Relaxed structures from a DFT study of the aqueous cleavage of the Ge-Si bond of GeH2(SiH3)-SiH3 (a cluster model of SiGe) by F⁻; 6 further explicit waters

They can include metastable forms and fragments. Learned potentials proposed many of the starting structures.

The reactants' complex (1 F, 1 Ge, 20 H, 6 O and 2 Si atoms, charge -1, singlet), relaxed in B3LYP-D4 in a continuum of water:
30
pbc="F F F"
Si 2.484 1.409 0.253
Ge 2.205 -0.817 1.081
Si 1.501 -0.81 3.366
F -1.13 1.312 -1.546
O -1.49 0.619 0.937
O -1.652 -2.102 1.005
O 0.153 -0.756 -2.501
O -3.413 0.044 -2.166
O -0.224 3.753 -1.775
O -1.997 -2.403 -1.764
H 2.677 1.418 -1.22
H 3.676 2.028 0.891
H 1.296 2.237 0.584
H 3.55 -1.57 0.967
H 1.179 -1.586 0.222
H 2.567 -0.228 4.223
H 1.21 -2.187 3.844
H 0.273 0.014 3.52
H -0.779 1.004 1.47
H -1.312 0.914 0.002
H -0.753 -2.442 1.134
H -1.548 -1.116 1.015
H 0.862 -0.965 -1.874
H -0.279 0.062 -2.132
H -2.62 0.595 -1.963
H -3.071 -0.869 -2.055
H -0.56 2.823 -1.679
H 0.313 3.899 -0.983
H -1.917 -2.367 -0.783
H -1.2 -1.916 -2.076

The products' complex (1 F, 1 Ge, 20 H, 6 O and 2 Si atoms, charge -1, singlet), relaxed in B3LYP-D4 in a continuum of water:
30
pbc="F F F"
Si -0.822 0.753 0.38
Ge 0.9 0.582 -1.26
Si 0.71 4.463 0.61
F 1.701 -0.856 0.529
O -1.793 -2.263 -1.739
O 0.353 -2.992 -0.208
O 0.23 1.563 -2.741
O 1.06 -1.279 2.981
O -0.537 -3.438 2.433
O -1.869 -0.075 -3.524
H -1.976 1.528 -0.154
H -0.3 1.485 1.564
H -1.318 -0.572 0.821
H 2.207 1.334 -0.953
H 1.103 -0.728 -2.028
H -0.32 4.63 1.664
H 0.113 3.766 -0.556
H 1.203 5.797 0.183
H -2.499 -2.097 -1.097
H -1.003 -2.498 -1.184
H 0.892 -2.189 0.025
H -0.007 -3.279 0.66
H -0.04 2.456 -2.476
H 1.84 3.662 1.138
H 1.356 -1.08 2.043
H 1.869 -1.493 3.467
H 0.05 -2.695 2.728
H -0.172 -4.229 2.856
H -1.779 -0.814 -2.883
H -1.152 0.557 -3.28

An intermediate (1 F, 1 Ge, 20 H, 6 O and 2 Si atoms, charge -1, singlet), relaxed in B3LYP-D4 in a continuum of water:
30
pbc="F F F"
Si 2.074 -1.271 -3.037
Ge 0.238 -1.099 -1.52
Si 0.254 2.351 -2.054
F 0.292 -2.758 -0.654
O -2.983 -0.218 0.487
O -1.707 2.236 0.621
O -0.21 1.395 2.849
O -1.627 -1.011 2.806
O 2.065 -0.015 2.01
O 0.649 -2.38 2.053
H 1.623 -0.908 -4.403
H 2.59 -2.665 -3.045
H 3.152 -0.352 -2.603
H -1.193 -1.167 -2.076
H 0.375 -0.194 -0.292
H 1.754 2.275 -1.786
H 0.351 2.971 -3.446
H 0.138 0.895 -2.57
H -2.668 -0.653 -0.32
H -2.565 0.677 0.468
H -1.158 2.405 -0.206
H -2.262 3.026 0.72
H -0.665 1.757 2.056
H 0.624 0.993 2.512
H -2.147 -0.849 1.985
H -1.156 -0.155 2.941
H 2.225 0.186 1.075
H 1.616 -0.899 1.999
H -0.209 -1.965 2.32
H 0.529 -2.603 1.108

An intermediate (1 F, 1 Ge, 20 H, 6 O and 2 Si atoms, charge -1, singlet), relaxed in B3LYP-D4 in a continuum of water:
30
pbc="F F F"
Si -0.258 0.724 2.655
Ge -1.123 -1.182 1.512
Si -0.517 3.418 -0.261
F -2.815 -0.544 0.966
O 1.306 0.726 -1.384
O -2.318 0.741 -1.409
O -0.579 -0.827 -2.771
O 1.104 -2.052 2.179
O 1.107 -2.918 -1.851
O 2.488 -1.244 0.011
H 1.059 1.102 2.092
H -1.197 1.867 2.564
H -0.085 0.359 4.086
H -1.622 -2.365 2.353
H -0.617 -1.557 0.119
H -0.44 4.592 -1.236
H -1.68 3.941 0.575
H 0.605 3.868 0.669
H 0.698 1.41 -1.002
H 0.716 0.186 -1.958
H -1.696 1.452 -1.101
H -2.589 0.29 -0.581
H -1.292 -0.305 -2.311
H -0.696 -0.66 -3.718
H 1.689 -1.791 1.421
H 1.075 -3.021 2.156
H 0.479 -2.237 -2.169
H 1.665 -2.436 -1.206
H 2.087 -0.44 -0.42
H 3.445 -1.097 0.018
